compound	symmetry	system	method	energy relative to the unstrained cell [meV/atom]	mean in-plane stress, positive in tension [GPa]
SiH4	I-43m, #217	(111) in-plane biaxial strain of -2.4%	r2SCAN+rVV10	1.208	-0.404